DFT results

When the O/Tc(0001) adsorption system is calculated with r2SCAN (our DFT code, four layers), the O adsorption energy at 1/4 ML is -3.77 eV, the O adsorption energy from 1/4 to 1/2 ML is -3.54 eV, the O adsorption energy from 1/2 to 1 ML is -2.95 eV, the change in work function at 1/4 ML is 0.29 eV and the upright O vibration at 1/4 ML is 525 cm⁻¹. When O* on strained Ir(111) (ε = +2.5%) is calculated with r2SCAN (our DFT code, four layers), the O adsorption energy at 1/4 ML is -2.02 eV, the O adsorption energy from 1/4 to 1/2 ML is -1.56 eV and the O adsorption energy from 1/2 to 1 ML is -0.939 eV. When oxygen on Rh(111) at +3% strain is calculated with r2SCAN (our DFT code, four layers), the O adsorption energy at 1/4 ML is -2.25 eV, the O adsorption energy from 1/4 to 1/2 ML is -1.83 eV, the O adsorption energy from 1/2 to 1 ML is -1.34 eV, the change in work function at 1/4 ML is 0.37 eV and the upright O vibration at 1/4 ML is 417 cm⁻¹. We ran BEEF-vdW (Quantum ESPRESSO) on oxygen on Pt(111) at -3% strain and found that its O adsorption energy at 1/4 ML is -0.743 eV, its O adsorption energy from 1/4 to 1/2 ML is -0.0526 eV, its change in work function at 1/4 ML is 0.19 eV and its upright O vibration at 1/4 ML is 467 cm⁻¹.